Calculations on the (100) surface of intermetallic PdNi3 (Pmmn) (film thickness 8.3 Å) with PET-OMat-S (machine-learned potential) yield a surface energy per unit area of 1.69 J/m².
Calculations on the (11-20) surface of CsNaCl2 (R-3m) (11.1 Å film) with DFT (PBE) yield a surface energy per unit area of 0.15 J/m².
With SevenNet-l3i5 (machine-learned potential), we obtain for the (11-20) surface of Li2ZnSi3 (P3m1) (6.1 Å film) a surface energy per unit area of 0.47 J/m².
Calculations on the (11-20) surface of ordered Hg0.5Mg0.5Se0.5Te0.5 (R3m) (film thickness 11.2 Å) with DFT (PBE) yield a surface energy per unit area of 0.20 J/m².
Calculations on the (110) surface of lead chloride (PbCl2) (Fm-3m) (film thickness 7.3 Å) with MACE-MPA-0 (machine-learned potential) yield a surface energy per unit area of 0.19 J/m².
Calculations on the (001) surface of AuTeI (P21/c) (film thickness 14.3 Å) with r2SCAN meta-GGA yield a surface energy per unit area of 0.19 J/m².
Calculations on the (110) surface of intermetallic FePtNi2 (Pmmm) (film thickness 6.2 Å) with vdW-DF-cx (remark: doubtful: it includes the strain energy of another functional's geometry) yield a surface energy per unit area of 2.47 J/m².
Calculations on the (110) surface of B2 NiAl (film thickness 10.1 Å) with MEAM (force field) yield a surface energy per unit area of 1.65 J/m².
With PET-MAD-S 1.6 (machine-learned potential), we obtain for the (111) surface of AuCu3-type LaBi3 (film thickness 8.7 Å) a surface energy per unit area of 0.37 J/m².
Calculations on the (100) surface of ordered TiSi0.5Ge0.5 (C2/m) (film thickness 8.7 Å) with DFT (PBEsol) yield a surface energy per unit area of 1.26 J/m².
Calculations on the (001) surface of rock-salt NiO (film thickness 8.2 Å) with DFT (PBEsol) (remark: doubtful) yield a surface energy per unit area of 0.52 J/m².
Calculations on the (11-20) surface of GaBAs2 (R3m) (film thickness 14.9 Å) with PET-OMat-S (machine-learned potential) yield a surface energy per unit area of 0.33 J/m².